Formula	Space group	System	Theory	Remark	ΔE_f [eV]
trigonal HfSiC2	No. 156	neutral silicon-on-carbon antisite defect (SiC) (next to 1 Hf and 3 Si), 32-atom cell, from the pure elements	PET-OMAD-S (machine-learned potential)	-	1.27
InAlAsBi	Pmm2, #25	neutral bismuth antisite on the aluminum site, 32-atom host supercell, chemical potentials taken from the elemental phases	RPBE	doubtful: it includes the strain energy of another functional's geometry	1.50
trigonal In3P2As	No. 164	neutral vacancy on the indium sublattice (VIn) (next to 3 As and 3 P), 24-atom cell, from the pure elements	LDA	doubtful: it includes the strain energy of another functional's geometry	2.32
trigonal ordered GaSe0.75S0.25	No. 156	neutral lithium in an interstitial position (Li(i)), 32-atom cell, from the pure elements	PBE+D3(BJ)	-	-0.35
PdSe2	Pa-3	neutral Se-on-Pd antisite, 24-atom cell, Pd-rich	PBEsol	-	2.52
HfC	P63/mmc	neutral Hf vacancy, 32-atom cell, C-rich	SevenNet-l3i5 (machine-learned potential)	-	6.76
monoclinic ordered Ge0.125Si0.875	No. 6	neutral hydrogen in an interstitial position (H(i)), 32-atom cell, Ge-rich	RPBE	doubtful: it includes the strain energy of another functional's geometry	1.73
tetragonal lanthanum ruthenium arsenide LaRu2As2	No. 139	neutral vacancy on the lanthanum sublattice (VLa), 25-atom cell, from the pure elements	PBEsol	-	3.62